First-principles data

r²SCAN predicts that InIrO$_{4}$ [I4$_{1}$md, #109] has an interband part of Im ε(ω) at a photon energy of 3 eV of 3.3 and an interband part of Im ε(ω) at a photon energy of 5 eV of 4.1.
r²SCAN predicts that Sc$_{2}$NiCu [Fm$\bar{3}$m, #225] has an interband part of Im ε(ω) at a photon energy of 3 eV of 8.6 and an interband part of Im ε(ω) at a photon energy of 5 eV of 7.1.
r²SCAN gives C40 NbGe$_{2}$ an interband part of Im ε(ω) at a photon energy of 3 eV of 25 and an interband part of Im ε(ω) at a photon energy of 5 eV of 17.
r²SCAN gives CmSi$_{2}$ [I4$_{1}$/amd, #141] an interband part of Im ε(ω) at a photon energy of 0.5 eV of 95, an interband part of Im ε(ω) at a photon energy of 0.75 eV of 75, an interband part of Im ε(ω) at a photon energy of 1 eV of 50, an interband part of Im ε(ω) at a photon energy of 1.25 eV of 36, an interband part of Im ε(ω) at a photon energy of 1.5 eV of 27 and an interband part of Im ε(ω) at a photon energy of 2 eV of 18.
r²SCAN gives Ca$_{2}$Al$_{3}$Ge [Pmm2, #25] an interband part of Im ε(ω) at a photon energy of 0.5 eV of 11, an interband part of Im ε(ω) at a photon energy of 0.75 eV of 11, an interband part of Im ε(ω) at a photon energy of 1 eV of 11, an interband part of Im ε(ω) at a photon energy of 1.25 eV of 6.3, an interband part of Im ε(ω) at a photon energy of 1.5 eV of 7.4 and an interband part of Im ε(ω) at a photon energy of 2 eV of 22.
r²SCAN predicts that La$_{2}$InSn$_{5}$ [Pbam, #55] has an interband part of Im ε(ω) at a photon energy of 3 eV of 11 and an interband part of Im ε(ω) at a photon energy of 5 eV of 6.4.
r²SCAN gives Ni2CuGa2 [P4/mbm] an interband part of Im ε(ω) at a photon energy of 0.5 eV of 33, an interband part of Im ε(ω) at a photon energy of 0.75 eV of 26, an interband part of Im ε(ω) at a photon energy of 1 eV of 23, an interband part of Im ε(ω) at a photon energy of 1.25 eV of 15, an interband part of Im ε(ω) at a photon energy of 1.5 eV of 15 and an interband part of Im ε(ω) at a photon energy of 2 eV of 16.
r²SCAN gives SrAu$_{2}$Al [Pnma, #62] an interband part of Im ε(ω) at a photon energy of 3 eV of 8.8 and an interband part of Im ε(ω) at a photon energy of 5 eV of 5.1.
r²SCAN predicts that Ca3Cu2Au9 [Immm] has an interband part of Im ε(ω) at a photon energy of 3 eV of 7.5 and an interband part of Im ε(ω) at a photon energy of 5 eV of 4.9.
r²SCAN+rVV10 predicts that CaSbTe$_{2}$F [P4/nmm, #129] has an interband part of Im ε(ω) at a photon energy of 0.5 eV of 42, an interband part of Im ε(ω) at a photon energy of 0.75 eV of 116, an interband part of Im ε(ω) at a photon energy of 1 eV of 37, an interband part of Im ε(ω) at a photon energy of 1.25 eV of 18, an interband part of Im ε(ω) at a photon energy of 1.5 eV of 9.2 and an interband part of Im ε(ω) at a photon energy of 2 eV of 7.9.
r²SCAN gives SrLaMg$_{10}$ [Pmmm, #47] an interband part of Im ε(ω) at a photon energy of 0.5 eV of 68, an interband part of Im ε(ω) at a photon energy of 0.75 eV of 46, an interband part of Im ε(ω) at a photon energy of 1 eV of 41, an interband part of Im ε(ω) at a photon energy of 1.25 eV of 36, an interband part of Im ε(ω) at a photon energy of 1.5 eV of 33 and an interband part of Im ε(ω) at a photon energy of 2 eV of 17.
r²SCAN predicts that Lu7Ni2Te2 [Imm2] has an interband part of Im ε(ω) at a photon energy of 3 eV of 10 and an interband part of Im ε(ω) at a photon energy of 5 eV of 8.1.
r²SCAN gives Y4AlSi4 [C2/m] an interband part of Im ε(ω) at a photon energy of 0.5 eV of 52, an interband part of Im ε(ω) at a photon energy of 0.75 eV of 24, an interband part of Im ε(ω) at a photon energy of 1 eV of 15, an interband part of Im ε(ω) at a photon energy of 1.25 eV of 17, an interband part of Im ε(ω) at a photon energy of 1.5 eV of 17 and an interband part of Im ε(ω) at a photon energy of 2 eV of 18.
r²SCAN predicts that RuGe [Pm$\bar{3}$m, #221] has an interband part of Im ε(ω) at a photon energy of 0.5 eV of 29, an interband part of Im ε(ω) at a photon energy of 0.75 eV of 13, an interband part of Im ε(ω) at a photon energy of 1 eV of 9.2, an interband part of Im ε(ω) at a photon energy of 1.25 eV of 8.7, an interband part of Im ε(ω) at a photon energy of 1.5 eV of 11 and an interband part of Im ε(ω) at a photon energy of 2 eV of 15.
r²SCAN+rVV10 predicts that In$_{3}$Bi [P4/mmm, #123] has an interband part of Im ε(ω) at a photon energy of 0.5 eV of 141, an interband part of Im ε(ω) at a photon energy of 0.75 eV of 96, an interband part of Im ε(ω) at a photon energy of 1 eV of 58, an interband part of Im ε(ω) at a photon energy of 1.25 eV of 34, an interband part of Im ε(ω) at a photon energy of 1.5 eV of 31 and an interband part of Im ε(ω) at a photon energy of 2 eV of 17.
r²SCAN predicts that La2Ni6B [R-3m] has an interband part of Im ε(ω) at a photon energy of 0.5 eV of 50, an interband part of Im ε(ω) at a photon energy of 0.75 eV of 34, an interband part of Im ε(ω) at a photon energy of 1 eV of 35, an interband part of Im ε(ω) at a photon energy of 1.25 eV of 30, an interband part of Im ε(ω) at a photon energy of 1.5 eV of 26 and an interband part of Im ε(ω) at a photon energy of 2 eV of 26.
r²SCAN+rVV10 predicts that Ba$_{2}$Pd$_{2}$Al [R$\bar{3}$m, #166] has an interband part of Im ε(ω) at a photon energy of 3 eV of 7.3 and an interband part of Im ε(ω) at a photon energy of 5 eV of 3.1.
r²SCAN predicts that SrYIn [P4/nmm] has an interband part of Im ε(ω) at a photon energy of 0.5 eV of 19, an interband part of Im ε(ω) at a photon energy of 0.75 eV of 17, an interband part of Im ε(ω) at a photon energy of 1 eV of 27, an interband part of Im ε(ω) at a photon energy of 1.25 eV of 18, an interband part of Im ε(ω) at a photon energy of 1.5 eV of 13 and an interband part of Im ε(ω) at a photon energy of 2 eV of 11.
r²SCAN gives ZrCrCo$_{4}$ [F$\bar{4}$3m, #216] an interband part of Im ε(ω) at a photon energy of 0.5 eV of 61, an interband part of Im ε(ω) at a photon energy of 0.75 eV of 41, an interband part of Im ε(ω) at a photon energy of 1 eV of 43, an interband part of Im ε(ω) at a photon energy of 1.25 eV of 53, an interband part of Im ε(ω) at a photon energy of 1.5 eV of 33 and an interband part of Im ε(ω) at a photon energy of 2 eV of 28.
r²SCAN predicts that Hf$_{2}$Pt$_{9}$Al [P4/mmm, #123] has an interband part of Im ε(ω) at a photon energy of 3 eV of 23 and an interband part of Im ε(ω) at a photon energy of 5 eV of 11.
r²SCAN gives TiPtAl [P-62c] an interband part of Im ε(ω) at a photon energy of 3 eV of 13 and an interband part of Im ε(ω) at a photon energy of 5 eV of 11.
r²SCAN predicts that YPtSi [I41md] has an interband part of Im ε(ω) at a photon energy of 0.5 eV of 49, an interband part of Im ε(ω) at a photon energy of 0.75 eV of 38, an interband part of Im ε(ω) at a photon energy of 1 eV of 27, an interband part of Im ε(ω) at a photon energy of 1.25 eV of 24, an interband part of Im ε(ω) at a photon energy of 1.5 eV of 15 and an interband part of Im ε(ω) at a photon energy of 2 eV of 11.
r²SCAN predicts that Ti$_{4}$ZnBi [Cmmm, #65] has an interband part of Im ε(ω) at a photon energy of 3 eV of 15 and an interband part of Im ε(ω) at a photon energy of 5 eV of 11.
r²SCAN predicts that SrMg10Zn2 [Fmmm] has an interband part of Im ε(ω) at a photon energy of 0.5 eV of 142, an interband part of Im ε(ω) at a photon energy of 0.75 eV of 78, an interband part of Im ε(ω) at a photon energy of 1 eV of 52, an interband part of Im ε(ω) at a photon energy of 1.25 eV of 44, an interband part of Im ε(ω) at a photon energy of 1.5 eV of 31 and an interband part of Im ε(ω) at a photon energy of 2 eV of 16.